DFT results

Cr3Si-type Mo3Si by PBEsol (remark: not checked against measurements) -> ballistic conductance per area (across the (001) plane) 0.800 ×10¹⁵ S/m², ballistic conductance per area (across the (110) plane) 0.767 ×10¹⁵ S/m², ballistic conductance per area (across the (111) plane) 0.767 ×10¹⁵ S/m², ballistic conductance per area (mean over all planes) 0.781 ×10¹⁵ S/m²
NbIr (Pmma), r2SCAN structure, axes b < c < a by HSE06 -> ballistic conductance per area (across the (111) plane) 0.972 ×10¹⁵ S/m²
Li2CdSn (Fm-3m), r2SCAN structure by HSE06 (remark: the lattice has imaginary phonons at 295 K in one or more functionals) -> ballistic conductance per area (across the (001) plane) 0.540 ×10¹⁵ S/m², ballistic conductance per area (across the (110) plane) 0.599 ×10¹⁵ S/m², ballistic conductance per area (across the (111) plane) 0.612 ×10¹⁵ S/m²
polarite (BiPd), at the r2SCAN equilibrium geometry, lattice constants ordered b < a < c by r2SCAN with spin–orbit coupling -> ballistic conductance per area (across the (001) plane) 0.422 ×10¹⁵ S/m², ballistic conductance per area (across the (100) plane) 0.479 ×10¹⁵ S/m², ballistic conductance per area (across the (010) plane) 0.479 ×10¹⁵ S/m², ballistic conductance per area (across the (110) plane) 0.508 ×10¹⁵ S/m², ballistic conductance per area (across the (101) plane) 0.469 ×10¹⁵ S/m², ballistic conductance per area (across the (011) plane) 0.471 ×10¹⁵ S/m²